First-principles data

* Si-Si cleavage by F⁻(aq) in SiGe modeled as the SiF₃-Si(SiH₃)(GeH₃)₂ cluster, microsolvated by 3 extra waters, 1 mol/L etchant, associative route: ωB97M-V/SMD//B3LYP-D4 (remark: this method missed its lab check) electronic energy of the first intermediate (adduct) relative to the separated reactants -98.1 kJ mol⁻¹, electronic energy of the second transition state (formation of the Si–O bond) with respect to the isolated reactants -78.8 kJ mol⁻¹, ΔE_elec of INT2 (adduct) vs. separated reactants -99.8 kJ mol⁻¹, electronic energy of the third transition state relative to the separated reactants (Si-Si breaks and H transfer) -54.1 kJ/mol, third-intermediate electronic energy relative to separated reactants, after bond scission with a new group on the centre -73.0 kJ mol⁻¹, ΔE_elec of hydrogen-transfer TS4 relative to infinitely separated reactants -68.5 kJ mol⁻¹